Crystal, Space group, Case, Theory, Remark, Result
monoclinic Zr3Nb2TaGe4, P2/m, -, SevenNet-l3i5 (machine-learned potential), -, bulk modulus 150 GPa
TaMo2C, -, "(11-20) thin film, about 8 Å thick (on the ordered crystal's own axes), with V for the outermost Mo", PBEsol, -, density of states within about 0.2 eV of the Fermi level 0.913 states/eV per atom; spin polarisation near the Fermi level 27.20 %; largest spin moment on one atom 0.526 μB
rhombohedral Nb2Mn3Pt, R-3m, "Pd incorporated on the Pt sublattice (Pd_Pt), 1 in 4", r2SCAN, -, lattice constant a 4.730 Å; lattice constant c 12.81 Å; mean distance from the doped site to its 12 nearest neighbours 2.666 Å; change in volume per atom -0.206 %
TiMo2RuN4, P-3m1, "(11-20) surface, 5.7 Å film", r2SCAN, -, surface energy 2.20 J/m²
WPd3, I4/mmm, "(100) surface, 3.8 Å film", HSE06, doubtful, work function 5.15 eV
orthorhombic BaAg5Ga2(010) surface, Immm, 3.8 Å film, WC, doubtful: it includes the strain energy of another functional's geometry, surface energy 1.00 J/m²
tetragonal CsCuC2, P4_2/mmc, "P incorporated on the C sublattice (P_C), 1 in 16", r2SCAN, -, lattice constant a 4.930 Å; lattice constant c 9.329 Å; mean distance from the doped site to its nearest neighbour 1.626 Å; change in volume per atom 0.803 %
tetragonal Ba4As2O(100) surface, I4mm, 5.1 Å film, r2SCAN, -, ionization potential 2.18 eV
HfNb2Si2C5, Cm, "V substituting for Nb (site 1 of 2), 1 in 6", r2SCAN+rVV10+SOC, -, density of states within about 0.4 eV of the Fermi level 0.328 states/eV per atom
BaRh2GaAs, I4mm, "(100) surface, 8.4 Å film", r2SCAN, -, work function 3.81 eV
monoclinic KNaZnO2(001) surface, C2/c, 4.4 Å film, r2SCAN+rVV10, -, electron affinity 1.62 eV
triclinic Pt2Pd13, P-1, "neutral Pd vacancy (V_Pd) (site 6 of 7), 30-atom cell, Pd-rich", mBEEF, doubtful: it includes the strain energy of another functional's geometry, formation energy 1.09 eV